compound & symmetry & theory & average volume per atom [A^3/atom] \\
\hline
GaPOS$_3$ & No. 1 & DFT (r2SCAN) & 21.1 \\